DFT results

Within DFT (r2SCAN), a Zn atom (bonded to 4 O; 3.44 Å from the defect) at interstitial H (charge -1; as H on metal; nearest metals In at 1.8 Å, In at 1.9 Å, Ga at 3.1 Å, Ga at 3.2 Å and Zn at 3.4 Å) in amorphous InGaZnO4 (remark: not checked against measurements; a learned potential made the glass; usually not the lowest form at this charge; includes a lasting rearrangement of the glass; without the cell's charged background, about 0.2 eV higher per unit of positive charge; with the core hole its sign may differ) is found to have an initial-state Zn 1s binding-energy shift (relative to its element's mean in the defect-free film) of -0.11 eV and an initial-state Zn 1s binding-energy shift (relative to the same atom without the defect) of -0.07 eV.